DFT results

Task: estimate the r²SCAN+U result for LiNiS2O8 in P1.
Answer: net magnetization 0.0 μB per atom

Q: What does DFT-r2SCAN give for AgCuPO4 in I-4?
A: The net magnetization is 0.0 μB per atom.

Task: estimate the DFT-r2SCAN result for In5Zr4Sc in P4/mmm.
Answer: net magnetization 0.1 μB per atom

Q: What does DFT-r2SCAN give for Ga3Sr8N8 in C2/m?
A: The net magnetization is 0.0 μB per atom.

Task: estimate the DFT-r2SCAN result for Zn6FeSc2 in C2/m.
Answer: net magnetization 0.0 μB per atom

Q: What does r²SCAN+U give for Li2MnVP2O8F2 in P-1?
A: The net magnetization is 0.0 μB per atom.

Task: estimate the DFT-r2SCAN result for AlLa5Si2 in I4/mcm.
Answer: net magnetization 0.0 μB per atom

Q: What does DFT-r2SCAN give for RuV in Pmma?
A: The net magnetization is 0.0 μB per atom.

Task: estimate the r²SCAN+U result for PtCuBa3O6 in C2/c.
Answer: net magnetization 0.0 μB per atom

Task: estimate the r²SCAN+U+rVV10 result for In2GaTiBr6 in P-1.
Answer: net magnetization 0.1 μB per atom

Task: estimate the DFT-r2SCAN result for La2MnGe3 in Fmmm.
Answer: net magnetization 0.0 μB per atom

Q: What does r²SCAN+rVV10 give for VAt3 in P63/mcm?
A: The net magnetization is 0.5 μB per atom.

Task: estimate the r²SCAN+U result for CaNiSnO9P2 in Pnma.
Answer: net magnetization 0.0 μB per atom

Task: estimate the DFT-r2SCAN result for Ti6NbMo2 in P-3m1.
Answer: net magnetization 0.2 μB per atom

Q: What does DFT-r2SCAN give for Cr7Ti6 in R-3m?
A: The net magnetization is 0.0 μB per atom.

Task: estimate the DFT-r2SCAN result for TaCrBa2S6 in R-3m.
Answer: net magnetization 0.0 μB per atom

Q: What does r²SCAN+U give for ULiRbCl6 in P-31c?
A: The net magnetization is 0.2 μB per atom.

Q: What does DFT-r2SCAN give for CrMoW6 in Cmmm?
A: The net magnetization is 0.0 μB per atom.

Q: What does DFT-r2SCAN give for CoCr2V3 in P4/mmm?
A: The net magnetization is 0.1 μB per atom.

Task: estimate the DFT-r2SCAN result for NpYCa2O6 in R3.
Answer: net magnetization 0.2 μB per atom

Task: estimate the r²SCAN+U result for Mg2CuF6 in P42/mnm.
Answer: net magnetization 0.0 μB per atom

Q: What does DFT-r2SCAN give for In2CrZr6 in P-62m?
A: The net magnetization is 0.0 μB per atom.

Q: What does DFT-r2SCAN give for MgScY2 in Imm2?
A: The net magnetization is 0.0 μB per atom.

Q: What does r²SCAN+U+rVV10 give for FeMnCsCl6 in P312?
A: The net magnetization is 0.0 μB per atom.